In$_3$NAsSb(010) surface [Cm, monoclinic], 4.1 Å thick / LDA (remark: doubtful: it includes the strain energy of another functional's geometry) / E$_{surf}$: 0.52 J/m²
Ti$_3$Ni$_4$Ge$_2$SnSi [Imm2, orthorhombic] / vdW-DF-cx (remark: doubtful: it includes the strain energy of another functional's geometry) / E$_{mix}$ (ref. Ti$_3$Ni$_4$Ge$_2$Si$_2$ and Ti$_3$Ni$_4$Ge$_2$Sn$_2$, both Immm): 2.674 meV/atom
CoPt$_4$Pd intermetallic [P4/mmm, tetragonal], (110) face, 5.8 Å thick / PBEsol / vacuum work function: 5.48 eV
Co$_5$Pt$_4$ intermetallic [I4/mmm, tetragonal] / r2SCAN / atomic volume: 13.0 Å³ per atom
Pt$_3$In$_2$ intermetallic [P6$_3$/mmc, hexagonal], Pb$_{\mathrm{In}}$ (site 2 of 3), 1-in-16 replacement / LDA / electronic density of states near the Fermi level (within about 0.4 eV): 0.235 states/eV per atom
Ta$_2$GaC MAX phase, P$_{\mathrm{C}}$, 1-in-8 replacement / r2SCAN+SOC (remark: doubtful: it includes the strain energy of another functional's geometry) / energy of substitution: 2.37 eV
calcium platinum arsenide (Ca$_2$PtAs$_2$), (001)-oriented film, thickness ≈ 10 Å, indices referred to the ordered cell, P substituted for the outermost As / r2SCAN / electronic density of states near the Fermi level (within about 0.2 eV): 0.572 states/eV per atom
IrIn$_3$ intermetallic [Cmcm, orthorhombic], neutral Vac$_{\mathrm{In}}$ (3-fold site), supercell of 24 atoms / r2SCAN / electronic density of states near the Fermi level (within about 0.4 eV): 0.407 states/eV per atom